crystal & space group & system & theory & result \\
\hline
tetragonal Ba2Mg4PbSn3 & P-4m2 & - & PET-OMat-S (machine-learned potential) & Voigt–Reuss–Hill shear modulus 18.28 GPa; VRH-averaged elastic modulus E 46.75 GPa; elastic tensor component C11 60.97 GPa; elastic tensor component C12 20.79 GPa; elastic tensor component C13 22.31 GPa; elastic tensor component C33 64.43 GPa \\
orthorhombic Sr3PtAl2InSb2 & Amm2 & - & PET-OMAD-S (machine-learned potential) & Voigt–Reuss–Hill shear modulus 23.85 GPa; VRH-averaged elastic modulus E 61.58 GPa; ν (Hill average) 0.291; longitudinal wave velocity of the polycrystalline aggregate 3.586 km/s; vt (polycrystal) 1.946 km/s; θD^el 219.6 K \\
trigonal InAlPAs & P3m1 & keeping the InAlPSb lattice & r²SCAN & Voigt–Reuss–Hill shear modulus 34.53 GPa; VRH-averaged elastic modulus E 80.61 GPa; elastic tensor component C11 90.31 GPa; elastic tensor component C12 20.64 GPa; elastic tensor component C13 9.98 GPa \\
monoclinic ZrTi2Ta6 & C2/m & - & PET-OMat-S (machine-learned potential) & Voigt–Reuss–Hill shear modulus 28.92 GPa; VRH-averaged elastic modulus E 81.29 GPa; ν (Hill average) 0.406; longitudinal wave velocity of the polycrystalline aggregate 3.788 km/s; vt (polycrystal) 1.509 km/s; θD^el 192.5 K \\
hexagonal GdAgGe & P63/mmc & - & PET-OMat-S (machine-learned potential) & Voigt–Reuss–Hill shear modulus 43.33 GPa; VRH-averaged elastic modulus E 108.5 GPa; elastic tensor component C11 158.6 GPa; elastic tensor component C12 65.08 GPa; elastic tensor component C13 41.67 GPa; elastic tensor component C33 83.90 GPa \\
tetragonal RhTi4Al5 & P4/mmm & - & PET-MAD-S 1.6 (machine-learned potential) & Voigt–Reuss–Hill shear modulus 75.93 GPa; VRH-averaged elastic modulus E 188.9 GPa; elastic tensor component C11 237.4 GPa; elastic tensor component C12 49.96 GPa; elastic tensor component C13 91.30 GPa; elastic tensor component C33 169.8 GPa \\
rhombohedral Rh3Te2 & R32 & - & PET-OMat-S (machine-learned potential) & Voigt–Reuss–Hill shear modulus 27.70 GPa; VRH-averaged elastic modulus E 76.40 GPa; elastic tensor component C11 167.8 GPa; elastic tensor component C12 122.9 GPa; elastic tensor component C13 65.15 GPa; elastic tensor component C33 134.9 GPa \\
tetragonal ScTaCoZn & P4mm & - & MACE-MPA-0 (machine-learned potential) & Voigt–Reuss–Hill shear modulus 30.62 GPa; VRH-averaged elastic modulus E 83.97 GPa; elastic tensor component C11 141.9 GPa; elastic tensor component C12 94.69 GPa; elastic tensor component C13 101.3 GPa; elastic tensor component C33 111.0 GPa \\
triclinic ZnGa2SSe3 & P1 & - & PET-OMat-S+D3(BJ) (machine-learned potential) & Voigt–Reuss–Hill shear modulus 28.06 GPa; VRH-averaged elastic modulus E 69.48 GPa; ν (Hill average) 0.238; longitudinal wave velocity of the polycrystalline aggregate 4.083 km/s; vt (polycrystal) 2.394 km/s; θD^el 278.1 K \\
La2Pt8P & Amm2 & - & PET-OMAD-S (machine-learned potential) & Voigt–Reuss–Hill shear modulus 54.27 GPa; VRH-averaged elastic modulus E 146.9 GPa; ν (Hill average) 0.354; longitudinal wave velocity of the polycrystalline aggregate 3.948 km/s; vt (polycrystal) 1.877 km/s; θD^el 238.4 K \\
rhombohedral HgMn2GeO6 & R3 & - & PET-OMat-S (machine-learned potential) & Voigt–Reuss–Hill shear modulus 44.66 GPa; VRH-averaged elastic modulus E 120.2 GPa; elastic tensor component C11 248.1 GPa; elastic tensor component C12 111.8 GPa; elastic tensor component C13 85.48 GPa; elastic tensor component C33 155.2 GPa \\
orthorhombic CsCuZnSe2 & Cmme & - & MACE-MPA-0 (machine-learned potential) & Voigt–Reuss–Hill shear modulus 8.91 GPa; VRH-averaged elastic modulus E 22.80 GPa; ν (Hill average) 0.280; longitudinal wave velocity of the polycrystalline aggregate 2.489 km/s; vt (polycrystal) 1.376 km/s; θD^el 147.5 K \\